Computed values

Q: What does PBE+U give for Sc3CrO6 (No. 148)?
A: The frequency of the highest optical mode at Γ with LO–TO splitting is 701 cm^-1.

Task: estimate the vdW-DF2 result for AlB2-type MgB2 (remark: the same as without the splitting, since it is a metal in vdW-DF2).
Answer: frequency of the highest optical mode at Γ with LO–TO splitting 674 cm^-1

Q: What does HSEsol give for cubic perovskite BaZrO3?
A: The frequency of the highest optical mode at Γ with LO–TO splitting is 717 cm^-1.

Q: What does hybrid DFT (HSE06) give for K3SbS4 (Cmc21)?
A: The frequency of the highest optical mode at Γ with LO–TO splitting is 400 cm^-1.

Task: estimate the r2SCAN+rVV10 result for cubic InP (No. 216).
Answer: frequency of the highest optical mode at Γ with LO–TO splitting 342 cm^-1 and LO phonon frequency at Γ 342 cm^-1
As measured, InP (F-43m) has a zone-centre LO phonon of 351 cm⁻¹ (zincblende, 298 K).

Task: estimate the revPBE result for orthorhombic Sb2Se3 (No. 62) (remark: it relaxed far from the starting structure).
Answer: frequency of the highest optical mode at Γ with LO–TO splitting 228 cm^-1

Task: estimate the revPBE result for rhombohedral Sb2Te3 (R-3m) (remark: it relaxed far from the starting structure).
Answer: frequency of the highest optical mode at Γ with LO–TO splitting 165 cm^-1

Q: What does HSE06+D3 give for Nb2CAs MAX phase (remark: the same as without the splitting, since it is a metal in HSE06+D3)?
A: The frequency of the highest optical mode at Γ with LO–TO splitting is 665 cm^-1.

Task: estimate the DFT (r2SCAN) result for RbFeMo2O8 (No. 164) (remark: with HSE06's ε∞).
Answer: frequency of the highest optical mode at Γ with LO–TO splitting 974 cm^-1

Q: What does revPBE+D3 give for double perovskite Cs2NaFeCl6?
A: The frequency of the highest optical mode at Γ with LO–TO splitting is 275 cm^-1.

Task: estimate the r2SCAN+D3 result for chalcopyrite ZnSnP2 (No. 122).
Answer: frequency of the highest optical mode at Γ with LO–TO splitting 366 cm^-1

Task: estimate the revPBE+D3 result for AlTi4N3 MAX phase (remark: the same as without the splitting, since it is a metal in revPBE+D3).
Answer: frequency of the highest optical mode at Γ with LO–TO splitting 642 cm^-1

Q: What does DFT (r2SCAN) give for zinc-blende GaN?
A: The frequency of the highest optical mode at Γ with LO–TO splitting is 734 cm^-1 and the LO phonon frequency at Γ is 734 cm^-1.
In the lab, GaN (F-43m) shows a zone-centre LO phonon of 730 cm⁻¹ (zincblende, 300 K, Raman scattering).

Q: What does BLYP give for PtSe2 (P-3m1) (remark: it relaxed far from the starting structure)?
A: The frequency of the highest optical mode at Γ with LO–TO splitting is 210 cm^-1.

Task: estimate the DFT (LDA) result for CdSiP2 chalcopyrite.
Answer: frequency of the highest optical mode at Γ with LO–TO splitting 503 cm^-1

Task: estimate the PBE+D3 result for brucite Mg(OH)2 (P-3m1).
Answer: frequency of the highest optical mode at Γ with LO–TO splitting 3744 cm^-1